Crystal & Symmetry & Functional & Magnetic moment [μB/atom] \\
\hline
Sc2Zr3Ge5 & Cmcm & r²SCAN & 0.00 \\
Na5VWS8 & P-4, #81 & r²SCAN & 0.00 \\
Hf2Ge2AsTe & P4mm & r²SCAN & 0.00 \\
Rh2Ti3Cl18 & I4122, #98 & r2SCAN+U & 0.00 \\
Zr6Pb3C4 & P-6m2, #187 & r²SCAN & 0.00 \\
InNbO3 & P4mm, #99 & r2SCAN+rVV10 & 0.00 \\
Hf4C3O2 & P-3m1 & r²SCAN & 0.00 \\
RhTaO4 & Pna21 & r²SCAN & 0.00 \\
Ni2Pt7Zn7Ga2 & Cmmm & r²SCAN & 0.00 \\
CsZn2AlTe4 & C2221, #20 & HSE06+D3 & 0.00 \\
NiVO3 & Cmcm, #63 & r²SCAN & 0.00 \\
Ta4C3 & P63/mmc, #194 & r²SCAN & 0.00 \\